At the r²SCAN with a full core hole level, an O atom (neighbours Zn at 1.92 Å (which has 4 O), In at 2.09 Å (4 O), In at 2.45 Å (6 O), In at 2.48 Å (5 O); 2.73 Å from the defect) at an O vacancy (charge +2; the missing O was bonded to 2 In and 1 Zn; nearest metals In at 2.2 Å, Zn at 2.3 Å, In at 2.4 Å, Ga at 3.2 Å and In at 3.5 Å) in amorphous InGaZnO4 of low density (4.75 g/cm³) (remark: such values missed their lab check; a learned potential made the glass; includes a lasting rearrangement of the glass) shows a change in oxygen K-edge X-ray absorption onset energy from that of the same atom without the defect of -1.16 eV and a shift in the center of gravity of the O K-edge absorption relative to the same atom without the defect of 0.06 eV.